a-Ga-Zn-O (cation ratio Ga:Zn = 5:1), Ga atom (bonded to 5 O at 1.86 to 2.04 Å) (the lower in coupling of 2 such), defect-free, quenched sample 8 | r²SCAN (remark: such values missed their lab check; a learned potential made the glass; the sign means little, as η is near 1) | ⁷¹Ga quadrupole coupling C_Q (eQV_zz/h) -16.2 MHz | quadrupolar asymmetry parameter ηQ 0.97
amorphous In-Ga-Zn oxide (In:Ga:Zn = 1:4:1), Ga atom (bonded to 4 O; 2.69 Å from the defect) at interstitial H (charge -1; as a hydroxyl; nearest metals Ga at 2.4 Å, Ga at 2.7 Å, In at 2.8 Å, In at 3.0 Å and Ga at 3.1 Å) | r²SCAN (remark: such values missed their lab check; a learned potential made the glass; metals trap two of the electrons, and in HSE06 such forms are almost never as stable as charge +1) | ⁷¹Ga quadrupole coupling C_Q (eQV_zz/h) -17.8 MHz | quadrupolar asymmetry parameter ηQ 0.39
a-In-Ga-O (cation ratio In:Ga = 1:5), Ga atom (bonded to 4 O; 3.60 Å from the defect) at interstitial H (charge +1; as a hydroxyl; nearest metals Ga at 2.4 Å, Ga at 2.5 Å, Ga at 2.7 Å, Ga at 2.7 Å and In at 3.5 Å) | HSE06 on r²SCAN geometries (remark: such values missed their lab check; a learned potential made the glass; includes a lasting rearrangement of the glass) | ⁷¹Ga quadrupole coupling C_Q (eQV_zz/h) 22.4 MHz
a-In-Ga-O (cation ratio In:Ga = 2:1), Ga atom (bonded to 4 O; 2.89 Å from the defect) at interstitial H (charge -1; as a hydroxyl; nearest metals In at 2.5 Å, Ga at 2.7 Å, In at 2.8 Å, In at 2.8 Å and Ga at 2.9 Å) | HSE06 on r²SCAN geometries (remark: such values missed their lab check; a learned potential made the glass; it may ionize in a larger cell; metals trap two of the electrons, and in HSE06 such forms are almost never as stable as charge +1; includes a lasting rearrangement of the glass) | ⁷¹Ga quadrupole coupling C_Q (eQV_zz/h) -17.1 MHz
a-In-Ga-O (cation ratio In:Ga = 1:1), Ga atom (bonded to 4 O at 1.80 to 1.90 Å), defect-free, quenched sample 6 | r²SCAN (remark: such values missed their lab check; a learned potential made the glass) | ⁷¹Ga quadrupole coupling C_Q (eQV_zz/h) -23.6 MHz | quadrupolar asymmetry parameter ηQ 0.41
a-Ga-Zn-O (cation ratio Ga:Zn = 2:1), Ga atom (bonded to 4 O at 1.83 to 1.90 Å), defect-free, quenched sample 4 | r²SCAN (remark: such values missed their lab check; a learned potential made the glass) | ⁷¹Ga quadrupole coupling C_Q (eQV_zz/h) 19.2 MHz | quadrupolar asymmetry parameter ηQ 0.34
a-In-Ga-O (cation ratio In:Ga = 1:2), Ga atom (bonded to 4 O at 1.83 to 1.91 Å), defect-free, quenched sample 8 | r²SCAN (remark: such values missed their lab check; a learned potential made the glass) | ⁷¹Ga quadrupole coupling C_Q (eQV_zz/h) 15.8 MHz | quadrupolar asymmetry parameter ηQ 0.41
amorphous Ga2O3, Ga atom (bonded to 4 O; 3.18 Å from the defect) at interstitial H (charge -1; as H on metal; nearest metals Ga at 1.7 Å, Ga at 1.8 Å, Ga at 2.6 Å, Ga at 2.9 Å and Ga at 3.2 Å) | LAK on r²SCAN geometries (remark: such values missed their lab check; a learned potential made the glass; usually not the lowest form at this charge) | ⁷¹Ga quadrupole coupling C_Q (eQV_zz/h) -23.8 MHz
amorphous Ga-Zn oxide (Ga:Zn = 1:1), Ga atom (bonded to 4 O at 1.83 to 1.87 Å), defect-free, quenched sample 8 | r²SCAN (remark: such values missed their lab check; a learned potential made the glass) | ⁷¹Ga quadrupole coupling C_Q (eQV_zz/h) 19.5 MHz | quadrupolar asymmetry parameter ηQ 0.15
amorphous InGaZnO_x (In/Ga/Zn molar ratio 2/3/1), Ga atom (bonded to 5 O at 1.85 to 2.14 Å), defect-free, quenched sample 3 | HSE06 on r²SCAN geometries (remark: such values missed their lab check; a learned potential made the glass) | ⁷¹Ga quadrupole coupling C_Q (eQV_zz/h) -15.0 MHz
amorphous InGaZnO_x (In/Ga/Zn molar ratio 1/3/6), Ga atom (bonded to 4 O; 3.24 Å from the defect) at an O vacancy (charge +2; the missing O was bonded to 2 Ga and 1 Zn; nearest metals Ga at 2.0 Å, Zn at 2.5 Å, Zn at 3.1 Å, Ga at 3.2 Å and Zn at 3.4 Å) | HSE06 on r²SCAN geometries (remark: such values missed their lab check; a learned potential made the glass; includes a lasting rearrangement of the glass) | ⁷¹Ga quadrupole coupling C_Q (eQV_zz/h) 18.3 MHz